Relaxed structures from a DFT study of these cases:
- perovskite BaTiO3 with 1 Ca for Ba and 1 Zr for Ti in 8 formula units; one quasi-random cell, stress-free
- perovskite CaZrO3; stress-free

They can include metastable forms, forms that only their symmetry keeps from distorting, and reference structures, such as a clean host or a free molecule. Many lattices were held, and may come from another functional. Learned potentials proposed many of the starting structures, and made any amorphous part.

A crystal, started in the perovskite structure (Ba7CaTi7ZrO24), loosely relaxed in PBEsol with the lattice free:
{"group": "Cm", "cell": {"a": 11.293, "b": 11.281, "c": 8.062, "beta": 90.31}, "sites": [["Ba", "2a", 0.0048, 0, 0.996], ["Ba", "2a", 0.005, 0, 0.4958], ["Ba", "2a", 0.4987, 0, 0.4945], ["Ba", "4b", 0.2514, 0.2472, 0.4975], ["Ba", "4b", 0.252, 0.2474, 0.9951], ["Ca", "2a", 0.0097, 0.5, 0.951], ["O", "2a", 0.2337, 0.5, 0.9924], ["O", "2a", 0.2476, 0.5, 0.5116], ["O", "2a", 0.2486, 0, 0.006], ["O", "2a", 0.2487, 0, 0.5121], ["O", "4b", 0.1163, 0.3763, 0.7551], ["O", "4b", 0.1172, 0.371, 0.2597], ["O", "4b", 0.1205, 0.1267, 0.2514], ["O", "4b", 0.1219, 0.127, 0.7552], ["O", "4b", 0.3696, 0.1234, 0.2543], ["O", "4b", 0.3698, 0.3759, 0.7575], ["O", "4b", 0.3738, 0.1208, 0.7608], ["O", "4b", 0.3758, 0.3696, 0.2501], ["O", "4b", 0.4956, 0.2506, 0.5122], ["O", "4b", 0.4988, 0.2447, 0.0056], ["Ti", "2a", 0.2582, 0, 0.7429], ["Ti", "2a", 0.2589, 0.5, 0.7475], ["Ti", "2a", 0.2614, 0, 0.2353], ["Ti", "4b", 0.004, 0.2476, 0.2338], ["Ti", "4b", 0.0073, 0.2508, 0.7398], ["Zr", "2a", 0.2469, 0.5, 0.2459]]}

A crystal, started in the perovskite structure (7 Ba, 1 Ca, 24 O, 7 Ti and 1 Zr atoms), relaxed in r2SCAN+rVV10 with the lattice free:
40
Lattice="8.0752 -0.0218 -0.0045 -0.0217 8.0432 0.002 -0.0046 0.002 7.9754" pbc="T T T"
O 6.073 6.032 0.02
Ti 6.04 6.141 1.944
O 2.055 0.061 1.956
O 0.029 1.944 2.04
O 4.118 1.987 1.976
Ti 5.958 2.084 2.006
O 2.014 3.927 1.964
O 6.074 3.935 1.993
Zr 1.977 6.049 1.996
O 4.113 6.011 2
O 8.002 6.015 2.017
O 6.093 7.996 2.044
Ti 1.876 1.993 2.083
O 2.021 1.969 3.946
Ba 4.003 0.036 3.988
Ca 7.778 0.172 4.021
O 6.112 1.928 3.968
Ba 4.011 4.025 4.001
Ba 8.013 4.029 3.997
O 6.089 6.038 4.012
O 2.055 5.982 4.054
O 0.026 1.936 5.886
O 1.996 3.935 5.949
Ti 5.964 6.125 5.906
Ti 1.859 6.162 5.947
O 1.994 8.006 5.937
O 6.106 8.002 5.913
O 4.107 1.98 5.953
Ti 1.891 2.078 6.013
Ti 5.97 2.073 5.989
O 6.077 3.947 5.965
O 4.12 6.031 5.976
O 0.017 6.051 5.959
Ba 4.015 0.04 7.941
O 1.992 1.983 7.898
O 6.09 1.964 7.941
Ba 3.998 4.031 7.945
O 2.022 6.007 7.882
Ba 8.031 0.028 7.952
Ba 8.017 4.019 7.954

A crystal, started in the perovskite structure (Ba7CaTi7ZrO24), relaxed in PBEsol with the lattice free:
{"group": "R3m", "cell": {"a": 11.304, "c": 13.926}, "sites": [["Ba", "3a", 0, 0, 0.498], ["Ba", "9b", 0.0013, 0.5007, 0.4953], ["Ba", "9b", 0.168, 0.336, 0.3303], ["Ca", "3a", 0, 0, 0.9725], ["O", "9b", 0.0824, 0.1647, 0.671], ["O", "9b", 0.0876, 0.1752, 0.1676], ["O", "9b", 0.1623, 0.0811, 0.8403], ["O", "9b", 0.1726, 0.0863, 0.339], ["O", "18c", 0.0011, 0.2462, 0.0023], ["O", "18c", 0.0053, 0.2546, 0.5037], ["Ti", "3a", 0, 0, 0.7411], ["Ti", "9b", 0.0118, 0.5059, 0.7403], ["Ti", "9b", 0.1672, 0.3343, 0.5734], ["Zr", "3a", 0, 0, 0.2481]]}

A crystal, started in the perovskite structure (7 Ba, 1 Ca, 24 O, 7 Ti and 1 Zr atoms), relaxed in PBEsol with the lattice free:
40
Lattice="8.0509 -0.0217 0.0139 -0.0217 8.0029 -0.0096 0.0135 -0.0094 7.9684" pbc="T T T"
O 1.988 1.972 0.024
O 6.079 1.955 0.008
O 6.056 6.002 0.023
Ti 1.879 1.988 1.917
Ti 5.941 2.071 1.925
Ti 6.017 6.088 1.906
O 2.059 0.056 2.006
O 4.103 1.982 1.985
O 2.009 3.911 1.996
O 6.069 3.93 1.994
Zr 1.972 6.019 1.981
O 4.104 5.973 1.997
O 7.982 6 2.029
O 6.074 7.963 2.046
O 0.028 1.92 2.053
Ca 7.721 0.16 3.9
Ba 3.991 0.034 3.969
O 6.1 1.918 3.998
O 2.034 1.962 4.002
Ba 4.003 3.997 3.971
Ba 7.997 4.001 3.969
O 6.086 6.005 4.007
O 2.069 5.941 4.051
O 0.038 1.934 5.906
Ti 1.896 2.044 5.859
Ti 5.968 2.046 5.914
Ti 1.877 6.11 5.93
Ti 5.964 6.079 5.869
O 6.105 7.959 5.914
O 4.108 1.957 5.97
O 2.016 3.908 5.968
O 6.074 3.926 5.963
O 0.036 5.993 5.955
O 4.12 5.988 5.967
O 2.025 7.963 5.967
Ba 4.017 0.026 7.916
Ba 8.02 0.013 7.922
Ba 3.996 3.999 7.9
Ba 8.014 3.987 7.914
O 2.041 5.96 7.88

A crystal, started in the perovskite structure (Ba7CaTi7ZrO24), relaxed in r2SCAN+rVV10 with the lattice free:
{"group": "R3m", "cell": {"a": 11.339, "c": 13.968}, "sites": [["Ba", "3a", 0, 0, 0.4983], ["Ba", "9b", 0.0014, 0.5007, 0.4956], ["Ba", "9b", 0.168, 0.3361, 0.3305], ["Ca", "3a", 0, 0, 0.9749], ["O", "9b", 0.0821, 0.1642, 0.6711], ["O", "9b", 0.0872, 0.1745, 0.1666], ["O", "9b", 0.1626, 0.0813, 0.8405], ["O", "9b", 0.1731, 0.0865, 0.3385], ["O", "18c", 0.0015, 0.246, 0.0023], ["O", "18c", 0.0058, 0.2549, 0.5038], ["Ti", "3a", 0, 0, 0.7413], ["Ti", "9b", 0.0121, 0.506, 0.7401], ["Ti", "9b", 0.1674, 0.3347, 0.5732], ["Zr", "3a", 0, 0, 0.248]]}

A crystal, started in the perovskite structure (Ba7CaTi7ZrO24), relaxed in r2SCAN+rVV10 with the lattice free:
{"group": "Cm", "cell": {"a": 11.413, "b": 11.353, "c": 7.997, "beta": 90.24}, "sites": [["Ba", "2a", 0.4946, 0.5, 0.0056], ["Ba", "2a", 0.4973, 0, 0.0071], ["Ba", "2a", 0.4984, 0, 0.5002], ["Ba", "4b", 0.2452, 0.2511, 0.5012], ["Ba", "4b", 0.2463, 0.2517, 0.0059], ["Ca", "2a", 0.4709, 0.5, 0.5106], ["O", "2a", 0.2524, 0, 0.0093], ["O", "2a", 0.2541, 0.5, 0.9976], ["O", "2a", 0.2557, 0, 0.4895], ["O", "2a", 0.2581, 0.5, 0.497], ["O", "4b", 0.0006, 0.2472, 0.9949], ["O", "4b", 0.0019, 0.2466, 0.4955], ["O", "4b", 0.1208, 0.1287, 0.7449], ["O", "4b", 0.1274, 0.1231, 0.2504], ["O", "4b", 0.1305, 0.3781, 0.7489], ["O", "4b", 0.1311, 0.3775, 0.2507], ["O", "4b", 0.3805, 0.1301, 0.7478], ["O", "4b", 0.3806, 0.1311, 0.2498], ["O", "4b", 0.3806, 0.3773, 0.7414], ["O", "4b", 0.381, 0.3775, 0.2563], ["Ti", "2a", 0.2339, 0, 0.2539], ["Ti", "2a", 0.2386, 0.5, 0.758], ["Ti", "2a", 0.2413, 0.5, 0.2582], ["Ti", "4b", 0.489, 0.2533, 0.2632], ["Ti", "4b", 0.4924, 0.2576, 0.7589], ["Zr", "2a", 0.2467, 0, 0.7493]]}

A crystal, started in the perovskite structure (Ba7CaTi7ZrO24), relaxed in LDA with the lattice free:
{"group": "R3m", "cell": {"a": 11.197, "c": 13.776}, "sites": [["Ba", "3a", 0, 0, 0.4986], ["Ba", "9b", 0.0014, 0.5007, 0.4957], ["Ba", "9b", 0.168, 0.3361, 0.3309], ["Ca", "3a", 0, 0, 0.9729], ["O", "9b", 0.0827, 0.1655, 0.6702], ["O", "9b", 0.0877, 0.1755, 0.1676], ["O", "9b", 0.1617, 0.0809, 0.8396], ["O", "9b", 0.1726, 0.0863, 0.339], ["O", "18c", 0.0006, 0.2458, 0.0017], ["O", "18c", 0.0045, 0.2543, 0.5029], ["Ti", "3a", 0, 0, 0.7427], ["Ti", "9b", 0.0108, 0.5054, 0.7413], ["Ti", "9b", 0.167, 0.3339, 0.5747], ["Zr", "3a", 0, 0, 0.2482]]}
